bare Ru(0001) slab, reaction Ru(dmpd)2 → C14H21Ru* + H* (by C-H scission; Ru(dmpd)2 = bis(2,4-dimethylpentadienyl)ruthenium) at a full inhibitor layer of (dimethylamino)trimethylsilane (bound by SiMe3(NMe2) → SiC5H14N* + ½ H2; 1.9 per nm²), less one molecule per cell,, simulation cell cross-section 1.57 nm² | r2SCAN+rVV10 (remark: the inhibitors move aside, over an unknown barrier) | reacting C-H distance at the transition state 1.40 Å | reacting H-Ru distance at the transition state 1.80 Å | reacting C-Ru distance at the transition state 2.15 Å
Si0.5Ge0.5(100)-(2×1) with the dangling bond of each dimer atom saturated by one Cl, GeH4 adsorbed, simulation cell cross-section 1.22 nm² | transition-state theory on rev-vdW-DF2//r2SCAN+rVV10 (remark: not checked against measurements; one random arrangement of the alloy) | log10 of the rate constant of molecular desorption in s⁻¹ (350 °C) 13.1 | log10 of the rate constant of molecular desorption in s⁻¹ (450 °C) 13.1
the gas-phase ion-pair formation e⁻ + PH2(NHMe) → PH(NHMe)⁺ + H⁻ + e⁻ | CCSD(T)//ωB97X-D3(BJ) (remark: not checked against measurements) | thermochemical threshold energy at 0 K 9.39 eV
gaseous TaF3Cl⁺, singlet, cation of: chlorotrifluorotantalum | ωB97X-D3(BJ) | Ta-F distance (center to ligand) 1.807 Å | Ta-Cl distance 2.197 Å | Cl-Ta-F angle 109 degrees | F-Ta-F angle 110 degrees
non-crystalline In–Ga–Zn oxide with [In]:[Ga]:[Zn] = 2:2:1, O atom (bonded to 1 In and 2 Ga; 2.94 Å from the defect) at interstitial H (charge -1; as H on metal; nearest metals In at 1.8 Å, Ga at 2.7 Å, In at 2.9 Å, Ga at 3.3 Å and Ga at 3.7 Å) | r2SCAN (remark: such values missed their lab check; a learned potential made the glass; usually not the lowest form at this charge; includes a lasting rearrangement of the glass) | quadrupole coupling C_Q of ¹⁷O 5.61 MHz | field-gradient asymmetry η 0.23
gaseous Ti(NH2)(NMe2), name: amido(dimethylamido)titanium | CCSD(T)//ωB97X-D3(BJ) (remark: not checked against measurements; a structure keeps a stray imaginary mode) | vertical ionization energy 6.10 eV | adiabatic ionization energy 6.04 eV | vertical electron affinity 0.37 eV
gas-phase dissociation ZnMe2(NMe3)⁺ → ZnMe2 + NMe3⁺ | ωB97M-V//ωB97X-D3(BJ) (remark: not checked against measurements) | dissociation energy at 0 K 0.57 eV
gas-phase ion-pair formation e⁻ + SnH(NMe2)2 → Sn(NMe2)2⁺ + H⁻ + e⁻ | PBE0-D3(BJ)//ωB97X-D3(BJ) (remark: not checked against measurements) | thermochemical threshold energy at 0 K 7.57 eV
β-Si3N4 (P63/m), interstitial O, charge 0, Cs symmetry, atom: the defect's O, with 1 N and 1 Si as neighbours | r2SCAN | on-site force constant (stiffest axis, with all other atoms held) 24.2 eV/Å² | on-site force constant (middle axis, with all other atoms held) 14.3 eV/Å² | on-site force constant (softest axis, with all other atoms held) 5.79 eV/Å²
an isolated pair of neutral Sn and Bi atoms, lowest electronic state found, head-on collision, by centre-of-mass energy | scalar-relativistic LDA (remark: not checked against measurements) | distance of closest approach (at 300 eV) 1.040 Å | distance of closest approach (at 1000 eV) 0.780 Å | distance of closest approach (at 3000 eV) 0.573 Å
pristine α-Al2O3(0001), C atom (in CH3; bonded to 3 H, and to Al of the surface) of reacted SiMe3(OH) (split into C2H7OSi (on Al and O) and CH3 (on Al)), adsorbed at a surface density of 0.73 × 10¹⁴ per cm² | r2SCAN+rVV10 (remark: other products may be lower) | shortest bond length C-H 1.09 Å | longest bond length C-H 1.10 Å | bond length C-Al (to the surface) 1.97 Å | height above the adsorbate-free surface's top heavy atom 2.6 Å
gaseous GaHI, name: hydridoiodogallium | ωB97X-D3(BJ) | harmonic wavenumber (mode 1 of 3 in ascending order) 255 cm-1 | harmonic wavenumber (mode 2 of 3 in ascending order) 519 cm-1 | harmonic wavenumber (mode 3 of 3 in ascending order) 1813 cm-1
F-terminated wurtzite ZnO(10-10) with 11.9 F/nm², ligand transfer F* + AlCl(CH3)2 → CH3* + AlFCl(CH3), which hands CH3 to a top Zn atom (originally bonded to 4 F and 1 O), 1.34 nm^2 surface supercell | transition-state theory on RPBE//r2SCAN+rVV10 (remark: r2SCAN+rVV10 missed its lab check on barriers; a higher saddle may lie on the way; a lower path may exist; the products lie above the transition state; the surface is metastable, as it has a lower form) | log10 of the rate constant of crossing the barrier in s⁻¹ (from the adsorbed state, 150 °C) 1.3 | log10 of the rate constant of crossing the barrier in s⁻¹ (from the adsorbed state, 250 °C) 3.5 | log10 of the rate constant of crossing the barrier in s⁻¹ (from the adsorbed state, 350 °C) 5.0
gas-phase reaction Ge(NMe2)3(OH) → Ge(NMe2)2(OH) + NMe2 | ωB97M-V//PBE0-D3(BJ) (remark: not checked against measurements) | bond dissociation enthalpy at 298 K 306.4 kJ/mol | Gibbs energy of reaction at 298 K and 1 bar 247 kJ/mol | Gibbs energy of reaction at 500 K and 1 bar 205 kJ/mol | Gibbs energy of reaction at 700 K and 1 bar 164 kJ/mol
SiH(OH)2(g) dissociating to SiH(OH)(g) and OH(g) | CCSD(T)//ωB97X-D3(BJ) (remark: not checked against measurements) | bond dissociation energy at 0 K 3.92 eV
hydroxylated α-cristobalite SiO2(101) with 4.9 single silanols per nm², reaction O-H* + MoOCl4 → O-MoOCl3* + HCl (first ligand exchange), periodic surface cell, 1.63 nm² | transition-state theory on r2SCAN+rVV10 (remark: this method missed its lab check on barriers; the products lie above the transition state) | log10 of the rate of crossing the barrier in s⁻¹ (from the gas at 1 Torr, per free site, 300 °C) 4.0 | log10 of the rate of crossing the barrier in s⁻¹ (from the gas at 1 Torr, per free site, 400 °C) 3.6 | log10 of the rate constant of crossing the barrier in s⁻¹ (from the adsorbed state, 100 °C) 6.7 | log10 of the rate constant of crossing the barrier in s⁻¹ (from the adsorbed state, 200 °C) 8.1 | log10 of the rate constant of crossing the barrier in s⁻¹ (from the adsorbed state, 300 °C) 8.9 | log10 of the rate constant of crossing the barrier in s⁻¹ (from the adsorbed state, 400 °C) 9.6
GaAs (F-43m, #216), interstitial He at the extrinsic stacking fault on (111), charge state 0 | HSE06 on r2SCAN geometries (VASP) (remark: not checked against measurements) | segregation energy (on the lowest site in or beside the fault, negative if bound) -0.189 eV
bare W(110) slab, reaction AlMe3 → AlMe2* + Me* (AlMe3 = trimethylaluminium) at a full inhibitor layer of acetic acid (bound by AcOH → C2H3O2* + ½ H2; 7.4 per nm²), 1.48 nm² supercell, gas pressure 10 Pa | transition-state theory on r2SCAN+rVV10 (remark: not checked against measurements; from a constrained structure, not a true saddle; with estimated vibrations) | log10 of the prefactor of the reaction from the adsorbed state in s⁻¹ (250 °C) 13.1 | log10 of the rate constant of the reaction from the adsorbed state in s⁻¹ (250 °C) -41.7
CH3CH2CH3 adsorbed on Mo(111) | rev-vdW-DF2 (remark: this method missed its lab check on binding energies) | harmonic free energy of adsorption at 10 Pa (200 °C) 0.70 eV | harmonic free energy of adsorption at 10 Pa (300 °C) 0.92 eV | harmonic free energy of adsorption at 10 Pa (400 °C) 1.13 eV
ordered Hf0.5Zr0.5O2 (Pc, #7), fluorine dopant on an oxygen site (F_O), alloy with ordered site occupancies, energetically preferred defect structure taken separately for each charge | DD-r2SCAN (remark: the supercell may bias an open shell's anisotropy; not checked against measurements) | slope of the formation energy with tensile biaxial strain in the (001) plane (charge 0) -29 meV/% | slope of the formation energy with tensile strain under uniaxial stress along [100] (charge 0) 7 meV/%
N in place of one Si atom 3.0 Å below the Co/Si-terminated CoSi(100) surface, N relaxes off the site | r2SCAN+rVV10 on rescaled rev-vdW-DF2 geometries (remark: the same calculation in rev-vdW-DF2 missed its lab check on pure metals; the slab may have a lower magnetic state; run without spin, though it may be magnetic) | segregation energy (from the like site 4.4 Å deep, negative if this site is favored) -0.46 eV
SiO2 on Si(001) under 1.5% biaxial tension, O atom (bonded to 2 Si at 1.65 to 1.66 Å with an angle of 142°; 0.3 Å into the Si from the interface) in a stack | PBEsol ΔSCF on HSE06 geometries (remark: atoms' shifts narrowly missed their lab check; one small model of the interface; includes this model's interface dipole) | core-level O 1s binding-energy shift (relative to the mean line inside the amorphous SiO2) -1.34 eV | initial-state part of the O 1s shift (relative to the mean line inside the amorphous SiO2) 0.09 eV | final-state (screening) part of the O 1s shift (relative to the mean line inside the amorphous SiO2) -1.43 eV
wurtzite-structure AlN alloyed with Y at 25% cation-site occupancy, Y atoms filling entire columns along c, Al36Y12N48 cell relaxed to zero stress, spatially uniform P reversal passing through the layered hexagonal configuration | PBEsol | spontaneous polarization (half the charge switched along c) 111.3 μC/cm²
isolated neutral Cr–Ge atom pair, lowest-energy electronic solution found, head-on encounter, energy as ECM | scalar-relativistic Hartree-Fock (remark: not checked against measurements) | distance of closest approach (at 1 eV) 2.052 Å | distance of closest approach (at 3 eV) 1.861 Å | distance of closest approach (at 10 eV) 1.565 Å | distance of closest approach (at 30 eV) 1.292 Å | distance of closest approach (at 100 eV) 1.018 Å | distance of closest approach (at 300 eV) 0.767 Å
a free-standing (100) film of 6 cation layers cut from polar orthorhombic (Pca21) ZrO2, polar axis c, 1×2 cell, bare, doped with 2 Gd for Zr and 1 O vacancy per 51 Å² cell, dopants in the middle layers | one-shot HSE06 on r2SCAN+rVV10 orbitals and geometries (remark: not checked against measurements; the doped film is only metastable; the k-mesh can miss a band edge; 4f levels left out) | ionisation energy (face with the higher vacuum level) 8.35 eV | ionisation energy (face with the lower vacuum level) 8.01 eV | electron affinity (face with the higher vacuum level) 3.44 eV | electron affinity (face with the lower vacuum level) 3.10 eV | calculated band gap (counting any surface states) 4.91 eV
non-crystalline In–Ga–Zn oxide with [In]:[Ga]:[Zn] = 4:1:1, O atom (bonded to 3 In and 1 Ga at 1.93 to 2.30 Å), pristine structure from quench run 1 | LAK on r2SCAN geometries (remark: such values missed their lab check; a learned potential made the glass; the sign means little, as η is near 1) | quadrupole coupling C_Q of ¹⁷O -1.49 MHz
C (Fd-3m, #227), substitutional nitrogen (N_C), charge 0, C3v symmetry, atom: the defect's N, with 3 C as neighbours | r2SCAN | on-site force constant (stiffest axis, with all other atoms held) 46.3 eV/Å² | on-site force constant (middle axis, with all other atoms held) 44.8 eV/Å² | on-site force constant (softest axis, with all other atoms held) 28.9 eV/Å²
the gas-phase dissociative electron attachment e⁻ + WOCl4(OMe2) → WOCl3(OMe2)⁻ + Cl | B2GP-PLYP-D3(BJ)//ωB97X-D3(BJ) (remark: not checked against measurements; a ground state's spin is unsure) | thermochemical threshold energy at 0 K 1.22 eV
CH2CHCH2O adsorbed on the Rh(111) surface precovered with 5.7 × 10^14 CO/cm², cell cross-section 1.57 nm^2 | RPBE//rev-vdW-DF2 (remark: the same calculation in rev-vdW-DF2 missed its lab check on clean surfaces) | formation energy (against CH4(g), H2O(g) and H2(g)) 4.22 eV
diamond-cubic Ge (Fd-3m, #227), defect pair of substitutional nitrogen and substitutional nitrogen (N_Ge–N_Ge), at the measured lattice, charge 0, atom: N with 3 Ge at 1.94 Å, part of the defect | r2SCAN ΔSCF (remark: such values missed their lab check; one k-point can split like atoms by about 0.3 eV) | core-level N 1s binding-energy shift (relative to N on Ge's site at charge -1) 0.47 eV | initial-state part of the N 1s shift (relative to N on Ge's site at charge -1) 0.35 eV | final-state (screening) part of the N 1s shift (relative to N on Ge's site at charge -1) 0.12 eV
gas-phase reaction TiCp2(OtBu)2 → TiCp2(OH)(OtBu) + Me2C=CH2 | ωB97M(2)//PBE0-D3(BJ) (remark: not checked against measurements) | reaction enthalpy at 298 K 63.5 kJ/mol
gaseous NbBr2, name: niobium dibromide | ωB97M-V//ωB97X-D3(BJ) (remark: not checked against measurements) | vertical ionization energy 8.17 eV | adiabatic ionization energy 7.92 eV | vertical electron affinity 1.40 eV